We ran PBE0-D3(BJ)/SMD//B3LYP-D4 on the aqueous cleavage of the Ta-O bond of TaO(OH)2-OTaO(OH)2 (a cluster model of Ta2O5) by acetic acid (3 further explicit waters, etchant at 1 mol/L, a path on which the metal first binds the new group) (remark: this method missed its lab check; the change with temperature is unreliable; the metal has fewer neighbors than in many solids, so may react far more easily than its film; the metal may hold too few waters; ωB97M-V's barriers on metals are below measured ones; forms with a further bridge, which can be much lower, were left out) and found that its per-bond log10 TST rate (rate in s⁻¹) for 1 M etchant at T = 80 °C is 5.7.
We ran LC-ωPBE-D3(BJ)/SMD//B3LYP-D4 on the aqueous cleavage of the Hf-O bond of HfF3-OHf(OH)3 (a cluster model of HfO2) by acid hydrolysis with H3O⁺ (3 further explicit waters, etchant at 1 mol/L, hydrolysis) (remark: this method missed its lab check; the change with temperature is unreliable; the metal has fewer neighbors than in many solids, so may react far more easily than its film; the metal may hold too few waters; ωB97M-V's barriers on metals are below measured ones; forms with a further bridge, which can be much lower, were left out) and found that its per-bond log10 TST rate (rate in s⁻¹) for 1 M etchant at T = 80 °C is 2.3 and its per-bond log10 TST rate (rate in s⁻¹) for 1 M etchant at T = 160 °C is 4.2.
We ran r2SCAN-D4/SMD//B3LYP-D4 on the aqueous cleavage of the Ge-O bond of GeH3-OH by water (3 further explicit waters, in pure water, associative path) (remark: this method missed its lab check; the change with temperature is unreliable) and found that its log10 of the Eyring rate constant per bond (s⁻¹) in pure water at 80 °C is -0.6 and its log10 of the Eyring rate constant per bond (s⁻¹) in pure water at 160 °C is 0.5.
We ran LC-ωPBE-D3(BJ)/SMD//B3LYP-D4 on OH⁻ attack on a Si(OSiH3)F2-OSiH3 cluster representing SiO2 with Si–O bond rupture in aqueous medium (6 further explicit waters, etchant at 1 mol/L, associative path) (remark: this method missed its lab check; the change with temperature is unreliable) and found that its per-bond log10 TST rate (rate in s⁻¹) for 1 M etchant at T = 80 °C is 3.0.
When the Ge-O hydrolysis step in acidic wet etching of GeO2 (modeled by the Ge(OH)3-OGe(OH)3 cluster) with aqueous H3O⁺ (no further explicit waters, etchant at 1 mol/L, associative path) is calculated with r2SCAN-D4/SMD//B3LYP-D4 (remark: this method missed its lab check; the change with temperature is unreliable; with so few waters the barrier may be far off), the per-bond log10 TST rate (rate in s⁻¹) for 1 M etchant at T = 80 °C is 3.6 and the per-bond log10 TST rate (rate in s⁻¹) for 1 M etchant at T = 160 °C is 5.3.
When the Ge-S bond-breaking step in wet etching of GeS2 (modeled by the GeH2(OH)-SGeH3 cluster) by liquid water (3 further explicit waters, in pure water, associative path) is calculated with LC-ωPBE-D3(BJ)/SMD//B3LYP-D4 (remark: this method missed its lab check; the change with temperature is unreliable; rough, as its top isn't a saddle), the log10 of the Eyring rate constant per bond (s⁻¹) in pure water at 80 °C is -2.5 and the log10 of the Eyring rate constant per bond (s⁻¹) in pure water at 160 °C is -1.3.
When the aqueous oxidation of the Si-B bond of SiF3-BH3⁻ (a cluster model of boron-doped silicon) by peracetic acid (3 further explicit waters, etchant at 1 mol/L, multistep oxidation) is calculated with PBE0-D3(BJ)/SMD//B3LYP-D4 (remark: this method missed its lab check; the change with temperature is unreliable), the per-bond log10 TST rate (rate in s⁻¹) for 1 M etchant at T = 80 °C is -4.0.
When aqueous Ge–O bond hydrolysis in the SiGe oxide cluster model Ge(OH)3-OSiH3 (2 further explicit waters, in pure water, associative path) is calculated with LC-ωPBE-D3(BJ)/SMD//B3LYP-D4 (remark: this method missed its lab check; the change with temperature is unreliable), the log10 of the Eyring rate constant per bond (s⁻¹) in pure water at 80 °C is 1.6 and the log10 of the Eyring rate constant per bond (s⁻¹) in pure water at 160 °C is 1.7.
When the aqueous oxidation of the Ge-Si bond of Ge(OH)-Si at a corner of a ten-atom cage cut from silicon and capped with H, as on a (111) face, with Si elsewhere (a cluster model of SiGe) by peracetic acid (3 further explicit waters, etchant at 1 mol/L, multistep oxidation) is calculated with r2SCAN-D4/SMD//B3LYP-D4 (remark: this method missed its lab check; the change with temperature is unreliable; ωB97M-V's barriers for Ge and SiGe are far above those from measured etch rates), the per-bond log10 TST rate (rate in s⁻¹) for 1 M etchant at T = 80 °C is 0.9.
We ran r2SCAN-D4/SMD//B3LYP-D4 on the aqueous cleavage of the Ge-Ge bond of GeH(OH)2-GeH3 (a cluster model of germanium) by water (helped by H3PO4) (3 further explicit waters, etchant at 1 mol/L, direct path with no adduct) (remark: this method missed its lab check; the change with temperature is unreliable; ωB97M-V's barriers for Ge and SiGe are far above those from measured etch rates) and found that its per-bond log10 TST rate (rate in s⁻¹) for 1 M etchant at T = 80 °C is -9.7 and its per-bond log10 TST rate (rate in s⁻¹) for 1 M etchant at T = 160 °C is -7.5.
When OH⁻ attack on Si(SiH3)3–Cl (molecular model of silicon after a halogen etch) in water with rupture of the Si–Cl bond (2 further explicit waters, etchant at 1 mol/L, direct path with no adduct) is calculated with DLPNO-CCSD(T)/CBS//B3LYP-D4 plus ωB97M-V/SMD solvation (remark: this method missed its lab check; the change with temperature is unreliable; rough, as its top isn't a saddle), the per-bond log10 TST rate (rate in s⁻¹) for 1 M etchant at T = 80 °C is 6.0.
When Ge–Ge bond rupture on HF2⁻ attack in aqueous medium (germanium represented by the cluster GeH2(GeH3)–GeH3) (6 further explicit waters, etchant at 1 mol/L, direct path with no adduct) is calculated with ωB97M-V/C-PCM//B3LYP-D4 (remark: this method missed its lab check; the change with temperature is unreliable; rough, as its top isn't a saddle; ωB97M-V's barriers for Ge and SiGe are far above those from measured etch rates), the per-bond log10 TST rate (rate in s⁻¹) for 1 M etchant at T = 80 °C is -13.4.
We ran r2SCAN-D4/SMD//B3LYP-D4 on the acidic hydrolysis of Ge(OH)3-OSiH3 (model cluster for the oxide of SiGe) at its Ge–O bond using H3O⁺ in aqueous medium (2 further explicit waters, etchant at 1 mol/L, associative path) (remark: this method missed its lab check; the change with temperature is unreliable; probably too high, as the hydronium must stay beside the bond) and found that its per-bond log10 TST rate (rate in s⁻¹) for 1 M etchant at T = 80 °C is 3.8 and its per-bond log10 TST rate (rate in s⁻¹) for 1 M etchant at T = 160 °C is 3.7.
When aqueous hydrolysis of the Si–O bond in the Ti silicate model cluster Si(OH)3-OTi(OH)3 with the assistance of H3PO4 (3 further explicit waters, etchant at 1 mol/L, associative path) is calculated with PBE0-D3(BJ)/SMD//B3LYP-D4 (remark: this method missed its lab check; the change with temperature is unreliable; the metal has fewer neighbors than in many solids, so may react far more easily than its film; the metal may hold too few waters; forms with a further bridge, which can be much lower, were left out), the per-bond log10 TST rate (rate in s⁻¹) for 1 M etchant at T = 80 °C is -0.1 and the per-bond log10 TST rate (rate in s⁻¹) for 1 M etchant at T = 160 °C is 1.2.
When rupture of the silicon–oxygen bond of the low-k organosilicate model compound Si(CH3)(OH)2-OSiH3 by HF in an aqueous medium (4 further explicit waters, etchant at 1 mol/L, associative path) is calculated with PBE0-D3(BJ)/SMD//B3LYP-D4 (remark: this method missed its lab check; the change with temperature is unreliable), the per-bond log10 TST rate (rate in s⁻¹) for 1 M etchant at T = 80 °C is 1.1.
When the aqueous cleavage of the Si-Br bond of Si(SiH3)3-Br (a cluster model of silicon after a halogen's etch) by water (2 further explicit waters, in pure water, associative path) is calculated with LC-ωPBE-D3(BJ)/SMD//B3LYP-D4 (remark: this method missed its lab check; the change with temperature is unreliable; rough, as its top isn't a saddle), the log10 of the Eyring rate constant per bond (s⁻¹) in pure water at 80 °C is 7.7 and the log10 of the Eyring rate constant per bond (s⁻¹) in pure water at 160 °C is 7.3.